[PET-OMat-S (machine-learned potential)] Zn₂Ag₂Ca₃P₄ in #164: incompressibility = 64 GPa
[PET-OMAD-S (machine-learned potential)] Pb₂Si₃Ge₃ in #8: incompressibility = 55 GPa
[SevenNet-0 (machine-learned potential)] Au₃Ru in #187: incompressibility = 112 GPa
[MACE-MPA-0 (machine-learned potential)] Mg₄HgS₂Te₃ in #160: incompressibility = 41 GPa